Simulation summary

We ran OFR2 on CeGa<sub>2</sub> [P6/mmm] and found that its density of states within about 0.2 eV of the Fermi level is 1.494 states/eV per atom, its mean Fermi velocity is 1.415 10⁵ m/s, its spin polarisation near the Fermi level is 66.47 % and its largest spin moment on one atom is 0.755 μB. We ran PBEsol on the (110) facet of HfTiNbPd [P4mm] (t<sub>film</sub> = 11.5 Å) and found that its calculated band gap is 0.00 eV. We ran LDA on a neutral vacant boron site (Vac<sub>B</sub>) in CaB<sub>2</sub>SnO<sub>6</sub> [R-3] (supercell size: 40 atoms) and found that its calculated widest gap near the Fermi level is 2.930 eV and its calculated gap between filled and empty levels is 0.342 eV. When Al<sub>4</sub>B<sub>3</sub>P<sub>3</sub>As<sub>4</sub> [R3m] is calculated with RS-DDH, the calculated widest gap near the Fermi level is 1.193 eV and the calculated gap between filled and empty levels is 1.193 eV. When platinum substituting for copper (Pt<sub>Cu</sub>) in Ag<sub>5</sub>Cu [P-3m1] (1 in every 4 substituted) is calculated with rev-vdW-DF2, the density of states within about 0.4 eV of the Fermi level is 0.272 states/eV per atom. When the (110) facet of CsPdCl<sub>3</sub> [Ibam] (t<sub>film</sub> = 8.3 Å) is calculated with HSE12+SOC, the calculated band gap is 3.54 eV. When Sn2Si4GeC [Pm] is calculated with PET-OMat-S (machine-learned potential), the bulk modulus is 74 GPa. We ran optB88-vdW on Y<sub>4</sub>RuCu<sub>2</sub>Zn [R-3m] and found that its density of states within about 0.4 eV of the Fermi level is 0.694 states/eV per atom. We ran r2SCAN on AgHg<sub>2</sub>InS<sub>4</sub> [I-42m] and found that its volume is 25.4 Å³/atom. When chromium substituting for tin (Cr<sub>Sn</sub>) (site 1 of 2) in TiSn<sub>3</sub>S<sub>8</sub> [C2/m] (1 in every 6 substituted) is calculated with LDA (remark: doubtful: the run may have ended in a false, metastable or unconverged electronic or spin state), the net spin moment of the cell is 0.000 μB and the largest spin moment on one atom is 0.000 μB. When a neutral scandium-on-ruthenium antisite (Sc<sub>Ru</sub>) (site 2 of 3) in Sc<sub>6</sub>Ru<sub>5</sub>Fe [Immm] (supercell size: 24 atoms) is calculated with PBEsol, the mean outward shift of the defect site's first shell of neighbours is 0.032 Å and the largest shift of a host atom is 0.206 Å. We ran r2SCAN on the (11-20) surface of KInH [R-3m] (7.6 Å film) and found that its work function is 2.66 eV.